Simulation summary

* ZrAuAl (F-43m), +1% biaxial strain in the (001) plane: WC average volume per atom 21 A^3/atom
* La4NAsSb2 (P2/m): HSE06 hybrid DFT lowest Γ-point phonon frequency excluding acoustic modes (imaginary reported as negative) -164.8 cm-1
* SnPtTe3S (P3m1), [11-20] axis strained uniaxially by -0.5%: rVV10 DOS near E_F (about ±0.2 eV) 0.518 states/eV per atom, E_strained − E_unstrained 0.094 meV/atom, axial stress under uniaxial loading (tensile positive) -0.264 GPa
* RhIrRuTa (Pmmm): GGA-PBEsol B_0 319 GPa
* Cu2ZnSrAs2 (P-3m1): r2SCAN meta-GGA density 6.509 g cm⁻³, mean distance to the closest neighbouring atom 2.617 Å, unit-cell parameter a 4.145 Å, unit cell dimension c 7.370 Å, average Zn-site bond length (12 nearest neighbors) 2.762 Å
* Nb2S (P4/nmm), +2% uniaxial strain along [110]: r2SCAN+D3(BJ) DOS near E_F (about ±0.2 eV) 0.626 states/eV per atom, E_strained − E_unstrained 5.997 meV/atom, axial stress under uniaxial loading (tensile positive) 5.468 GPa
* YZrSnC (P-6m2): r2SCAN+SOC theoretical band gap 0.0 eV
* Lu2Ba2O5 (P4/mmm), (001) plane strained biaxially by +3%: r2SCAN+D4 (remark: without LO-TO splitting) highest-frequency Γ mode without LO–TO splitting 750 cm-1
* Cs2GaScO4 (P2/m): r2SCAN meta-GGA lowest Γ-point phonon frequency excluding acoustic modes (imaginary reported as negative) 14.66 cm-1, direction-averaged optical dielectric constant 4.317, isotropically averaged refractive index n(λ → ∞) 2.078
* CsRbK2Cd4As4 (C2/m): HSE12 average volume per atom 32 A^3/atom
* Al2Pd (P-62m): PET-OMAD-S (machine-learned potential) B_0 127 GPa
* NiSrSi (P4/nmm), (001) in-plane biaxial strain of +1%, no out-of-plane cell relaxation: GGA-PBEsol DOS near E_F (about ±0.2 eV) 0.630 states/eV per atom, E_strained − E_unstrained 1.676 meV/atom, direction-averaged in-plane stress σ_ip (positive for tension) 1.038 GPa